* SnIn2ZnSr in I4mm, #107, (100) slab, thickness t = 7.1 Å: r²SCAN γ_surf 0.6 J m⁻²
* barium magnesium tetrafluoride (BaMgF4) in Cmcm, #63, (010) slab, thickness t = 14.4 Å: r²SCAN-L (remark: doubtful: it includes the strain energy of another functional's geometry) γ_surf 0.3 J m⁻²
* Ni2Ge3O8 in C2/m, #12, (110) slab, thickness t = 9.8 Å: vdW-DF2 (remark: doubtful: it includes the strain energy of another functional's geometry) γ_surf 1.1 J m⁻²
* HfTi2Si2 in P4/mbm, (101) surface, 6.0 Å film: HSE (remark: doubtful: it includes the strain energy of another functional's geometry) γ_surf 2.5 J m⁻²
* Mo2ZrSiC4 in P3m1, #156, (11-20) slab, thickness t = 8.5 Å: r²SCAN+rVV10 γ_surf 2.3 J m⁻²
* RhMoP in Pnma, #62, (010) slab, thickness t = 7.8 Å: r²SCAN+rVV10 γ_surf 2.9 J m⁻²
* ordered MgSe0.5Te0.5 in R-3m, #166, (11-20) slab, thickness t = 6.0 Å: PBEsol+D4 γ_surf 0.9 J m⁻²
* Rh2ZnIn5 in P42/m, (001) surface, 7.1 Å film: HSE03 (remark: doubtful: it includes the strain energy of another functional's geometry) γ_surf 1.3 J m⁻²
* Pt8Mg in I4/mmm, #139, (110) slab, thickness t = 5.9 Å: HSE (remark: doubtful: it includes the strain energy of another functional's geometry) γ_surf 2.0 J m⁻²
* PdPtSi2 in Pmc21, #26, (010) slab, thickness t = 12.0 Å: PET-MAD-S 1.6 (machine-learned potential) γ_surf 2.0 J m⁻²
* PdNi3B2 in Fmm2, (110) surface, 3.7 Å film: GGA-PBEsol (remark: doubtful: the cells may differ in a second way, such as a distortion that only some of them made, so their differences needn't come from the stated change) γ_surf 2.1 J m⁻²
* VInSe2 in P-6m2, #187, (11-20) slab, thickness t = 4.9 Å: HSE (remark: doubtful: it includes the strain energy of another functional's geometry) γ_surf 0.6 J m⁻²
* Ni3Sb in Pm-3m, (111) surface, 8.5 Å film: r²SCAN γ_surf 1.2 J m⁻²
* Pt2Ru5 in Immm, #71, (010) slab, thickness t = 9.5 Å: GGA-PBEsol γ_surf 3.1 J m⁻²
* Al2GaPSb2 in Cm, #8, (010) slab, thickness t = 4.2 Å: GGA-PBEsol γ_surf 0.6 J m⁻²
* ordered PbSe0.75Te0.25 in Imm2, #44, (100) slab, thickness t = 6.2 Å: GGA-PBEsol γ_surf 0.2 J m⁻²